DFT results

cubic RuSi₂ (Fm-3m), in the CoSi₂ lattice | PBEsol | D(E) averaged from about 0.2 eV below to about 0.2 eV above EF 0.576 states/eV per atom | mean carrier speed at the Fermi energy 6.660 10⁵ m/s
LuCuSn (P63mc), -0.8% biaxial strain in the (10-10) plane | SCAN | D(E) averaged from about 0.2 eV below to about 0.2 eV above EF 0.138 states/eV per atom